Crystal  Case  Functional  Remark  IAO partial charge on Zr in the ground state [e]
orthorhombic Hf0.5Zr0.5O2(100) on amorphous SiO2  Zr atom (bonded to 6 O at 2.06 to 2.33 Å; 2.3 Å from the defect's centre; 0.9 Å into the orthorhombic Hf0.5Zr0.5O2 from the interface) at an O vacancy (charge -2; 0.3 Å into the orthorhombic Hf0.5Zr0.5O2 from the interface) in a stack  HSE06 hybrid DFT  one small model of the interface; the alloy is an ordered stand-in  1.46